{"compound": "gas-phase protolysis of Ir(hfac)(CO)₂ by N₂H₄ to Ir(NH₂NH)(CO)₂ + H(hfac)", "system": "Hhfac: hexafluoroacetylacetone (enol), hfac: hexafluoroacetylacetonate", "method": "PW6B95-D3(BJ)//ωB97X-D3(BJ)", "remark": "the same calculation in ωB97M-V missed its lab check on transition metals' reaction enthalpies", "enthalpy of reaction at 298 K [kJ/mol]": 77.0}
{"compound": "copper", "space_group": "Fm-3m", "system": "ordered Bi-for-Cu substitution (1 per 16 Cu sites), neutral Cu₁₅Bi cell of space group Im-3m, uniaxial tension along [110], other stress components relaxed", "method": "DFT (r2SCAN)", "Cauchy stress at 1% tensile strain [GPa]": 1.03, "Cauchy stress at 2.5% tensile strain [GPa]": 2.22, "Cauchy stress at 5% tensile strain [GPa]": 3.27, "Cauchy stress at 6.2% tensile strain [GPa]": 3.51, "Cauchy stress at 6.9% tensile strain [GPa]": 3.54, "Cauchy stress at 7.5% tensile strain [GPa]": 3.52}
{"compound": "amorphous gallium-zinc oxide (5:1 Ga:Zn)", "system": "Ga atom (bonded to 4 O; to 5 O without the defect; 3.94 Å from the defect) at an O vacancy with one H 2.1 Å away (charge -1; as H on metal; the missing O was bonded to 3 Ga; the metals nearest to the vacant site are Ga at 1.5 Å, Ga at 1.7 Å, Ga at 2.5 Å, Ga at 3.5 Å and Zn at 3.5 Å)", "method": "DFT (r2SCAN)", "remark": "not checked against measurements; a learned potential made the glass; metals trap two of the electrons; without the cell's charged background, about 0.2 eV higher per unit of positive charge; with the core hole its sign may differ", "Ga 1s BE shift (initial state only) vs. mean Ga BE of the defect-free film [eV]": -0.12, "Ga 1s binding energy shift without final-state effects, relative to the same atom in the absence of the defect [eV]": -0.21}
{"compound": "3C-gallium phosphide", "system": "P interstitial, charge 0, Cs symmetry, local vibrational mode: the highest of 3 found about its light atoms, mainly a stretch of P-P", "method": "PBEsol at r2SCAN's lattice", "harmonic wavenumber for a supercell of 64 lattice sites with single-k-point sampling [cm⁻¹]": 510}
{"compound": "surface reaction CH₃OH_ads → CH₂OH_ads + H_ads on Ir(111) with 7.8 × 10¹⁴ cm⁻² of preadsorbed Cl", "system": "in-plane cell area 1.03 nm²", "method": "r2SCAN+rVV10//rev-vdW-DF2", "remark": "the same calculation in rev-vdW-DF2 missed its lab check on clean surfaces' barriers; the layer rearranges into a higher form than its reference, and a lower one may exist; the barrier may be too high, as the path starts above the reactants' lowest state; the search may have missed a lower arrangement of the layer", "activation energy (E_a) relative to the adsorbed reactant state [eV]": 1.16, "reverse reaction barrier with respect to separately adsorbed products [eV]": 0.58}
{"compound": "the reaction MoOCl* → MoO* + Cl* on Si-terminated Mo3Si(110) precovered with 11.8 O per nm²", "system": "1.35 nm² cell", "method": "harmonic transition-state theory on r2SCAN+rVV10//rev-vdW-DF2", "remark": "the same calculation in rev-vdW-DF2 missed its lab check on clean surfaces' barriers; the surface itself rearranges; the layer rearranges into a higher form than its reference, and a lower one may exist; the layer has a lower arrangement that the search missed; the barrier may be too high, as the path starts above the reactants' lowest state", "base-10 logarithm of the forward reaction rate constant in s⁻¹ at 200 °C": -6.3, "base-10 logarithm of the forward reaction rate constant in s⁻¹ at 300 °C": -3.1, "base-10 logarithm of the forward reaction rate constant in s⁻¹ at 400 °C": -0.8}
{"compound": "interstitial hydrogen in amorphous tin zinc oxide (Sn:Zn = 1:1)", "system": "sample mean, E_F at the conduction-band edge, referenced to ½H₂", "method": "hybrid DFT (HSE06)", "remark": "a learned potential made the glass; the activation energy is too high, to judge by measurements on In-Ga-Zn oxides", "E_form,min + E_mig (long-range), charge +1 [eV]": 0.02}
{"compound": "thermal ALD of Rh on Rh(100) from Rh(acetylacetonate)(CO)₂, followed by NH₃", "system": "doses: 10 Pa for 2 s then 100 Pa for 10 s, with 5 s purges, acac: acetylacetonate", "method": "a mean-field microkinetic model on optB88-vdW//rev-vdW-DF2 (worse than guessing on published processes)", "remark": "this model missed its lab check; the model has no sink for the precursor's carbon, so any that stays limits growth; saturation is unsure, as dense layers rebuild the surface; no growth of Rh, with solid C favoured; that may be false, as this functional puts deposition too far uphill", "net GPC (Rh, 100 °C) [atoms/nm²]": 0.00, "net GPC (Rh, 200 °C) [atoms/nm²]": 0.00, "net GPC (Rh, 300 °C) [atoms/nm²]": 0.00, "net GPC (Rh, 400 °C) [atoms/nm²]": 0.084}
{"compound": "(0001)-oriented 4H-SiC in which every outermost silicon atom carries one hydrogen atom", "system": "etch step (*C)3Si• + FNO(g) → (*C)3SiF + NO(g) (the dangling bond taking F from FNO), simulation cell of 0.98 nm²", "method": "HSE06-D3(BJ)//r2SCAN+rVV10 with a CCSD(T) cluster correction", "remark": "not checked against measurements; on the hexagonally stacked one of this polytype's two terraces", "reaction energy ΔE_r (free reactants → free products) [eV]": -4.20, "desorption energy of the gas-phase product [eV]": 0.11}
{"compound": "C2H6 adsorbed on bare TiN(111), ending in Ti", "system": "coverage 1.08 per nm², intact", "method": "vdW-DF2", "remark": "the same calculation in r2SCAN+rVV10 missed its lab check; at best metastable, as a reacted form is lower in r2SCAN+rVV10", "E_ad (negative values indicate attraction to the surface) [eV]": -0.16}
{"compound": "zinc-blende indium phosphide", "system": "antisite In on the P sublattice, charge 0, spin 1, about C3v symmetry, nucleus: P with 4 In at 2.55 to 2.56 Å, 8.37 Å from the atom with the most spin, mean of 6 alike", "method": "DD-PBE0 on HSE06 geometries", "remark": "the isotropic part lacks core polarization", "isotropic component of the phosphorus-31 hyperfine tensor [MHz]": 7.98, "³¹P anisotropic hyperfine coupling constant b (A∥ = a + 2b) [MHz]": 3.40}
{"compound": "polar o-phase of ZrO₂ (Pca2₁)", "system": "(101) film, -3% biaxial strain, homogeneous switching via Pbcm with O crossing the cation planes", "method": "DFT (r2SCAN)", "remark": "the same calculation in r2SCAN+rVV10 missed its lab check; real films switch at far lower fields", "intrinsic coercive field from max. dE/dP along the path, forward switching [MV/cm]": 11.8, "E_c (intrinsic, max. path slope, backward) [MV/cm]": 11.8}
{"compound": "bare Pd(111) slab", "system": "C atom (bonded to 3 F and C; one of 2 alike) of intact adsorbed hexafluoroacetylacetone (enol), surface coverage 0.95 nm⁻²", "method": "RPBE ΔSCF on r2SCAN+rVV10 geometries", "remark": "not checked against measurements", "core-level C 1s binding-energy shift (relative to C bonded to 3 F and C in gaseous Hhfac, a mean over 2 such atoms, after adding the adsorbate-free surface's work function) [eV]": -2.51}
{"compound": "R3m-structured InGaZnO₄ with 7.7×10²⁰ Sb atoms per cubic centimeter in place of 6.25% of its Ga atoms", "system": "separate Ga and Zn layers, neutral dopants (periodic supercell), pristine r2SCAN lattice, site symmetry 3m, spin-orbit coupling excluded", "method": "TASK on r2SCAN geometries", "remark": "not checked against measurements; another form is close in energy, and other methods may prefer it", "centroid of the Sb p resonance in the conduction band relative to E_VBM [eV]": 5.32, "bottom of the Sb p level in the conduction band (above the valence band edge) [eV]": 5.06, "top of the Sb p level in the conduction band above the valence band edge [eV]": 5.49, "Sb p-level occupancy in the conduction band [%]": 0.0, "share on Sb of the Sb p level in the conduction band [%]": 31}
{"compound": "intermediate in the aqueous cleavage of the Si-Si bond of SiH3-SiH3 (a cluster model of silicon) by HF2⁻", "system": "1 further explicit water, etchant at 1 mol/L, associative path; at this point: adduct", "method": "ωB97M-V/SMD//B3LYP-D4", "Si-Si Wiberg bond order (bond to the leaving group)": 1, "IAO partial charge of the central Si [e]": 0.49, "IAO atomic charge on the departing Si atom [e]": 0.36, "Si-F Wiberg bond order (new bond)": 0.17}
{"compound": "c-indium oxide", "system": "O-site P, charge +2, spin 1/2, about C1 symmetry, nucleus: In with 6 O at 2.10 to 2.26 Å, 3.26 Å from the atom with the most spin", "method": "DD-PBE0 on HSE06 geometries", "remark": "this charge is never the stable one; the isotropic part lacks core polarization", "isotropic hyperfine coupling constant a_iso for ¹¹⁵In [MHz]": 36.2, "anisotropic ¹¹⁵In hyperfine interaction constant b (A∥ = a + 2b) [MHz]": 3.21}